Simulation summary

Compound, Symmetry, Theory, Result, experiment
1T-Gd₂CCl₂, -, r²SCAN+rVV10, density 5.88 g/cm³; energy above competing phases 13 meV/atom; cohesive energy 5.55 eV/atom, -
cadmium aluminum selenide, Fd-3m, r²SCAN+rVV10, density 5.05 g/cm³; energy above competing phases 41 meV/atom; cohesive energy 3.71 eV/atom, "density = 5.13 g/cm³ (spinel, metastable high-pressure phase, X-ray density)"
indium tellurate, P321, r2SCAN meta-GGA, density 6.76 g/cm³; energy above competing phases -96 meV/atom; cohesive energy 4.26 eV/atom, -
Bi₃AsTe₆, Pm, r2SCAN meta-GGA, density 6.98 g/cm³; energy above competing phases 21 meV/atom; cohesive energy 2.52 eV/atom, -
ikunolite (Bi₄S₃), R-3m, r²SCAN+rVV10, density 7.76 g/cm³; energy above competing phases 42 meV/atom; cohesive energy 3.06 eV/atom; states at Fermi level 0.12 per eV per atom, "density = 7.97 g/cm³ (ikunolite, natural mineral, about 8% of S replaced by Se, X-ray cell)"
Ta4Ni9Cu3, Pmm2, DFT (PBEsol), density 12.35 g/cm³; energy above competing phases 20 meV/atom; states at Fermi level 0.47 per eV per atom, -
CaTa2Ir2, I4/mmm, r2SCAN meta-GGA, density 12.70 g/cm³; energy above competing phases -16 meV/atom; cohesive energy 7.05 eV/atom; states at Fermi level 0.54 per eV per atom, -
AgPTe, Pnma, r2SCAN meta-GGA, density 5.65 g/cm³; energy above competing phases 109 meV/atom; cohesive energy 2.80 eV/atom; states at Fermi level 0.14 per eV per atom, -
MgRh2Si, Fm-3m, r2SCAN meta-GGA, density 8.14 g/cm³; energy above competing phases -6 meV/atom; cohesive energy 5.11 eV/atom; states at Fermi level 0.24 per eV per atom, -
body-centered cubic lithium metal, -, r2SCAN meta-GGA, density 0.55 g/cm³; cohesive energy 1.58 eV/atom; states at Fermi level 0.433 per eV per atom, "density = 0.534 g/cm³ (at STP), cohesive energy = 1.65 eV per atom (0 K)"
Pb₂SiS₆, Ibam, r²SCAN+rVV10, density 4.14 g/cm³; energy above competing phases 337 meV/atom; cohesive energy 3.52 eV/atom, -
tristrontium aluminate, P2₁/c, r²SCAN+rVV10, density 3.79 g/cm³; energy above competing phases 169 meV/atom; cohesive energy 5.86 eV/atom, -